Calculations on PdSnF$_6$ (P$\bar{3}$1c) with r2SCAN+SOC (remark: doubtful: it includes the strain energy of another functional's geometry) yield a formation energy per atom of -2.1 eV/atom.
With PET-OMat-S (machine-learned potential), we obtain for HfZr2S6 (P-31m) (remark: doubtful: it includes the strain energy of another functional's geometry) a formation energy per atom of -1.6 eV/atom.
With DFT (PBEsol), we obtain for LiBaSr$_3$B$_3$N$_6$ (R$\bar{3}$m) a formation energy per atom of -1.2 eV/atom.
Calculations on Mg$_4$Ac$_4$Ge$_4$IBr$_3$ (Pm) with PET-OMat-S (machine-learned potential) (remark: doubtful: it includes the strain energy of another functional's geometry) yield a formation energy per atom of -1.1 eV/atom.
With DFT (PBEsol), we obtain for Sr$_4$Ni$_4$Sn$_2$Si$_5$Ge (Cm) a formation energy per atom of -0.5 eV/atom.
With r2SCAN meta-GGA, we obtain for W$_4$RuIr$_3$ (Fmm2) a formation energy per atom of -0.2 eV/atom.
With OFR2, we obtain for Ba$_2$Mg$_2$Au$_2$SiGe$_3$ (C2) (remark: doubtful: it includes the strain energy of another functional's geometry) a formation energy per atom of -0.5 eV/atom.
With MACE-MPA-0 (machine-learned potential), we obtain for CSiGe$_2$ (Pmn2$_1$) (remark: doubtful: it relaxed to a cell whose proportions differ from the given one's by over 8%) a formation energy per atom of 0.3 eV/atom.
With r2SCAN meta-GGA, we obtain for CuIr$_3$In$_8$ (Pm$\bar{3}$m) a formation energy per atom of -0.2 eV/atom.
With HSE06 hybrid DFT, we obtain for BaSbAs (P3m1) (remark: doubtful: it includes the strain energy of another functional's geometry) a formation energy per atom of -0.8 eV/atom.
Calculations on NiC$_2$N$_2$Se$_2$ (C2/m) with BEEF-vdW yield a formation energy per atom of 0.3 eV/atom.
With DFT-LDA, we obtain for Ag$_4$In (R$\bar{3}$m) (remark: doubtful: it includes the strain energy of another functional's geometry) a formation energy per atom of 0.1 eV/atom.